Computed values

- amorphous InGaZnO4 of low density (4.75 g/cm³), O atom (neighbours Ga at 1.82 Å (which has 4 O), Zn at 1.95 Å (4 O), In at 2.08 Å (5 O); 3.28 Å from the defect) at an O vacancy (charge +1; the missing O was bonded to 2 In, 1 Ga and 1 Zn; nearest metals Ga at 2.1 Å, In at 2.1 Å, Zn at 2.6 Å, In at 2.6 Å and Zn at 3.5 Å): LAK on r2SCAN geometries (remark: not checked against measurements; a learned potential made the glass; this form is never the stable one in HSE06) A<sub>iso</sub>(¹⁷O) -59.8 MHz, ¹⁷O hyperfine tensor eigenvalue closest to zero -52.6 MHz, ¹⁷O HFC tensor principal value of intermediate magnitude -52.8 MHz, oxygen-17 principal hyperfine parameter A of largest magnitude -74.0 MHz